DFT results

Q: What does OFR2 give for substitutional niobium on the tantalum site in tetragonal IrTa (P4/mmm, no. 123) (x_Nb = 12.5%)?
A: The density of states within about 0.4 eV of the Fermi energy is 0.650 states/eV per atom.

Q: What does rVV10 give for a neutral missing selenium atom (site 8 of 8) in trigonal Ga5In3Se8 (P3m1, no. 156) (relative to the pure elements, supercell of 64 atoms)?
A: The formation energy is 1.87 eV.

Task: estimate the r2SCAN result for the orthorhombic WYO4 (010) surface (Cmmm, no. 65) (3.4 Å slab).
Answer: surface formation energy 1.11 J/m^2

Task: estimate the PET-OMat-S (machine-learned potential) result for the tetragonal Co4FeMn5 (110) surface (P4/mmm, no. 123) (4.0 Å slab).
Answer: surface formation energy 2.45 J/m^2

Q: What does r2SCAN give for rhombohedral Al2GaSc2N5 (R-3m, no. 166)?
A: The formation energy from the elements is -1.41 eV per atom.

Task: estimate the PBEsol result for a neutral missing silicon atom in triclinic Co2Sc2Si (P-1, no. 2) (30-atom simulation cell) (remark: doubtful: the average over energy may be far from the value at the Fermi level itself, and can even change the other way).
Answer: density of states within about 0.4 eV of the Fermi energy 0.917 states/eV per atom

Task: estimate the N12 result for Ta3Nb3W4Mo2 (I4/mmm).
Answer: density of states within about 0.4 eV of the Fermi energy 0.754 states/eV per atom and enthalpy of mixing ΔH_mix from the P4/mmm end members Ta3W2Mo and Nb3W2Mo 0.341 meV/atom

Q: What does MS-PBEl give for Ca2Ru2BC (P4mm)?
A: The density of states within about 0.4 eV of the Fermi energy is 0.524 states/eV per atom and the enthalpy of mixing ΔH_mix from the P4/nmm end members CaRuB and CaRuC is -7.812 meV/atom.

Task: estimate the WC result for a neutral missing barium atom in monoclinic BaTeSe2 (C2/c, no. 15) (relative to the pure elements, supercell of 32 atoms) (remark: doubtful: it includes the strain energy of another functional's geometry).
Answer: formation energy 5.29 eV

Q: What does MACE-MPA-0 (machine-learned potential) give for the rhombohedral TiMgN2 (11-20) surface (R-3m, no. 166) (4.5 Å slab)?
A: The surface formation energy is 2.53 J/m^2.

Q: What does SevenNet-l3i5 (machine-learned potential) give for the hexagonal Ge5Si (10-10) surface (P-62m, no. 189) (H-capped slab of thickness 11.9 Å)?
A: The γ (relative to bulk and molecular H2) is 0.436 J/m^2.

Task: estimate the LDA result for the monoclinic BiMnS2Br (100) surface (C2/m, no. 12) (6.2 Å slab) (remark: not the ground state; doubtful: it includes the strain energy of another functional's geometry).
Answer: surface formation energy 0.61 J/m^2